According to WC, trigonal tungsten molybdenum nitride (W5MoN6) (P3m1) (ε_biax = -2% in the (0001) plane) has a density of states within about 0.4 eV of the Fermi level of 0.644 states/eV per atom.
According to r2SCAN, trigonal thallium(I) selenide (P-3m1) has an elastic constant C33 of 15.53 GPa, an elastic constant C44 of 14.61 GPa, a Poisson's ratio (Hill average) of 0.291, a longitudinal speed of sound in a polycrystal of 1.880 km/s, a transverse speed of sound in a polycrystal of 1.021 km/s and an elastic Debye temperature of 105.5 K.
According to GLLB-SC, trigonal Ca2 H2 O3 (P-3m1) (-0.8% [11-20] uniaxial strain) has an electron effective mass of 0.58 electron masses.
At the rVV10 level, triclinic C8H12Cl4N4O2V2 (P-1) (P = 2 GPa) shows a theoretical band gap of 1.3 eV.
At the EV93 level, ZnMg5Se4Te2 (P3m1) shows a hole mass (harmonic mean over directions) of 0.579 m_e.
At the HSE06 level, orthorhombic lanthanum iridium germanide (LaIrGe2) (Cmcm) shows a density of states within about 0.2 eV of the Fermi level of 0.375 states/eV per atom.
At the HSE06 level, trigonal mercury zinc selenide (Hg2ZnSe3) (P-3m1) (remark: doubtful: it includes the strain energy of another functional's geometry) shows a formation energy of -0.2 eV per atom.
According to HSE06+D3, monoclinic Sb1 Se2 (C2/m) has a theoretical band gap of 1.3 eV.
According to r2SCAN, rhombohedral Al3 As4 B5 N4 (R3m) has a density of 4.237 g/cm³, a mean distance to the nearest neighbour of 1.844 Å, a lattice constant a of 2.904 Å, a lattice constant c of 78.97 Å and a mean distance from the B site to its 4 nearest neighbours of 1.802 Å.
According to PBEsol, MnNi5Al (P4/mmm) (remark: not the ground state) has a lattice constant a of 3.489 Å, a lattice constant c of 6.763 Å, a density of 7.573 g/cm³ and a mean distance to the nearest neighbour of 2.420 Å.
At the HSE06 level, Ba3As2S8 (P-3m1) (-1.5% biaxial strain in the (0001) plane) shows an onset of strong absorption (10 per μm) of 3.963 eV, a reflectance at 589 nm of 16.87 %, a refractive index at 589 nm of 2.394, an extinction coefficient at 589 nm of 0.000, a refractive index at 193 nm of 2.931 and an extinction coefficient at 193 nm of 1.279.
According to vdW-DF-cx, tetragonal hafnium zirconium oxide (Hf3ZrO8) (I-42m) (ε_biax = +2% in the (001) plane) (remark: doubtful) has a hole mass (harmonic mean over directions) of 1.422 m_e.